compound & symmetry & system & functional & remark & result \\
\hline
orthorhombic Cd2 Se3 Zn1 & Imm2 & - & Stillinger-Weber (force field) & - & lowest zone-centre optic mode frequency (negative when imaginary) 88.26 cm^-1 \\
monoclinic Al6 As4 Ga1 Sb3 & C2/m & - & r²SCAN & - & V/N 20.6 Å³ per atom \\
AuAlSe2 & C2/c & - & r²SCAN & - & static dielectric constant ε$_0$ 12.8 \\
CaAgAsO4 & I-4 & - & r²SCAN & - & elastic tensor component C$_{13}$ 48.11 GPa; elastic tensor component C$_{33}$ 44.44 GPa; elastic tensor component C$_{44}$ 4.82 GPa; VRH Poisson's ratio 0.445; polycrystalline longitudinal sound velocity 3.870 km s⁻¹; polycrystalline shear wave velocity 1.221 km s⁻¹ \\
rhombohedral Al2 As3 In2 Sb1 & R3m & +2% uniaxial strain parallel to [1$\bar{1}$00] & PBEsol & without LO-TO splitting & highest optical phonon frequency at Γ 344 cm^-1 \\
monoclinic Ga1 In1 K2 O4 & P2/m & - & PBEsol & - & lowest zone-centre optic mode frequency (negative when imaginary) 107.6 cm^-1; average ε$_∞$ 3.911; static refractive index n(0) averaged over directions 1.978 \\
ZrNi2Ag3 & P6/mmm & on the lattice of ZrNi2Zn3 & r²SCAN & - & magnetic moment 0.00 μ_B/atom \\
monoclinic Ca1 Nb2 O6 & C2/m & biaxial ε$_∥$ = +0.5%, (001) plane & MACE-MPA-0 (machine-learned potential) & - & energy relative to the unstrained structure 0.440 meV per atom; mean in-plane stress σ$_∥$ (positive = tensile) 0.978 GPa \\
tetragonal As1 Ba1 Pt2 & I$\bar{4}$2d & - & LAK & - & V/N 28.8 Å³ per atom \\
trigonal As2 Ca3 & P$\bar{3}$m1 & - & PET-OMAD-S (machine-learned potential) & - & V/N 26.8 Å³ per atom \\
tetragonal Cd2 Ge1 N4 Sn1 & I$\bar{4}$ & - & PET-MAD-S 1.6 (machine-learned potential) & without LO-TO splitting & highest optical phonon frequency at Γ 720 cm^-1 \\
tetragonal Li5 P1 S1 & P4/mmm & - & SOGGA & - & electron band mass 0.50 m0 \\
BaAgGa3 & I-4m2 & on the lattice of BaMgGa3 & PBEsol & - & lowest zone-centre optic mode frequency (negative when imaginary) 50.30 cm^-1 \\
tetragonal La1 O6 Ta1 Zr1 & P4$_2$nm & - & r²SCAN & - & electron band mass 2.22 m0 \\
CoZn2Al6 & P-62m & - & r²SCAN & - & calculated band gap 0.00 eV \\
cubic V3 W5 & Im$\bar{3}$m & +1.5% equibiaxial strain in (110), other strain components zero & r²SCAN & - & lowest zone-centre optic mode frequency (negative when imaginary) 144.1 cm^-1 \\